HSE06 + spin-orbit coupling predicts that conduction electrons in Au2 O7 Se2 (space group Pba2, no. 32) has a Seebeck coefficient at 900 K (doping 1e+18 per cm³) of -665 μV/K, a Seebeck coefficient at 900 K (doping 1e+19 per cm³) of -468 μV/K, a Seebeck coefficient at 900 K (doping 1e+20 per cm³) of -275 μV/K and a Seebeck coefficient at 900 K (doping 1e+21 per cm³) of -113 μV/K.
HSE06 + spin-orbit coupling gives p-type conduction in Au1 F5 Zn1 (space group P1̄, no. 2) a Seebeck coefficient at 900 K (doping 1e+18 per cm³) of 789 μV/K, a Seebeck coefficient at 900 K (doping 1e+19 per cm³) of 591 μV/K, a Seebeck coefficient at 900 K (doping 1e+20 per cm³) of 393 μV/K and a Seebeck coefficient at 900 K (doping 1e+21 per cm³) of 195 μV/K.
r2SCAN + spin-orbit coupling gives p-type conduction in zirconium pyroarsenate (ZrAs₂O₇) (space group C2/c, no. 15) a Seebeck coefficient at 900 K (doping 1e+18 per cm³) of 820 μV/K, a Seebeck coefficient at 900 K (doping 1e+19 per cm³) of 622 μV/K, a Seebeck coefficient at 900 K (doping 1e+20 per cm³) of 424 μV/K and a Seebeck coefficient at 900 K (doping 1e+21 per cm³) of 229 μV/K.
HSE06 + spin-orbit coupling predicts that holes in Cu2InAlSe3S (space group P1) has a Seebeck coefficient at 900 K (doping 1e+18 per cm³) of 740 μV/K, a Seebeck coefficient at 900 K (doping 1e+19 per cm³) of 542 μV/K, a Seebeck coefficient at 900 K (doping 1e+20 per cm³) of 347 μV/K and a Seebeck coefficient at 900 K (doping 1e+21 per cm³) of 169 μV/K.